Experimentally, Ti (phase not stated) has a mean surface energy of 1.69 J/m² (solid-vapor, at the melting point). When the (0001) omega-titanium surface (7.5 Å thick film) is calculated with DFT-PBEsol, the surface formation energy is 2.67 J/m2.
In the lab, the (111) surface of CaF2 (Fm-3m) shows a surface energy of 0.45 J/m² (fluorite, single crystal, (111) face, cleavage). When the (111) surface of CaF2 (Fm-3m) (15.6 Å film) is calculated with DFT-PBE (remark: doubtful: it includes the strain energy of another functional's geometry), the surface formation energy is 0.33 J/m2.